wurtzite GaN (P63mc), Mn on Ga's site next to interstitial F, charge +1, spin 1, about Cs symmetry, nucleus: Ga with 4 N at 1.93 to 2.02 Å, 3.23 Å from the atom with the most spin; HSE (remark: may be spin-contaminated; the isotropic part lacks core polarization); Fermi contact term for ⁶⁹Ga 30.7 MHz; anisotropic part (A∥ − a_iso)/2 of the ⁶⁹Ga hyperfine interaction 2.02 MHz